Calculations on La₆RhIn₂ [P6̄2m] with DFT (r2SCAN) yield a 5d-projected electron count per La site in the occupied bands of 2.2, a barycentre of the filled part of the La 5d band referenced to the Fermi energy of -1.29 eV, a 4f-projected electron count per La site in the occupied bands of 0.1, a barycentre of the filled part of the La 4f band referenced to the Fermi energy of -1.16 eV, a 4d-projected electron count per Rh site in the occupied bands of 8.3 and a barycentre of the filled part of the Rh 4d band referenced to the Fermi energy of -2.64 eV.
Calculations on BaSrCeZrO₆ [P1̄] with DFT (r2SCAN) yield a 5p-projected electron count per Ba site in the occupied bands of 5.9, a VBM-referenced center of mass of the occupied Ba 5p partial DOS of -10.31 eV, a 5d-projected electron count per Ce site in the occupied bands of 1.5, a VBM-referenced center of mass of the occupied Ce 5d partial DOS of -2.23 eV, a 4f-projected electron count per Ce site in the occupied bands of 0.9 and a VBM-referenced center of mass of the occupied Ce 4f partial DOS of -0.91 eV.